Calculated properties

| crystal | case | functional | remark | energy relative to the mean O site, charge state +1 [eV] |
|---|---|---|---|---|
| interstitial H in amorphous In-Ga-Zn oxide (In:Ga:Zn = 2:1:1) | mean over O sites bonded to 2 In + 1 Ga | DFT (r2SCAN) | a learned potential made the glass; not checked against measurements | -0.05 |